According to an independent-particle absorption spectrum (r2SCAN, shifted to HSE06's gap), RaSc2O4 (space group Pnma) has a refractive index at 589 nm, if that lies below the direct gap of 2.08, a computed height of the onset of absorption above the band gap of 0.80 eV, a birefringence at 589 nm of 0.059 and a refractive index at 589 nm of 2.08.